First-principles data

compound  space group  case  functional  result
SrBiO2Br  Cmcm, #63  absolute temperature 300 K  DFT-r2SCAN  lattice contribution to the thermal conductivity parallel to a 3.4 W/(m K); κL along b 1.0 W/(m K); κ_lat (c axis) 5.6 W/(m K)
MgHfN2  R-3m, #166  hole carriers  HSE06 with spin–orbit coupling  peak thermoelectric power factor per relaxation time at 300 K 15 ×10¹⁰ W/(m K² s); peak thermoelectric power factor per relaxation time at 600 K 45 ×10¹⁰ W/(m K² s); peak thermoelectric power factor per relaxation time at 900 K 77 ×10¹⁰ W/(m K² s)